monoclinic ordered Hf₀.₂₅Ti₁.₇₅BN (Cm) / r²SCAN / density of states within about 0.4 eV of the Fermi level: 0.371 states/eV per atom
tetragonal Ni₉GeSb₂ (P4/mmm), -2% axial strain in the [001] direction / r²SCAN / density of states within about 0.4 eV of the Fermi level: 0.677 states/eV per atom / energy relative to the unstrained cell: 2.681 meV/atom / uniaxial stress, positive in tension: -3.457 GPa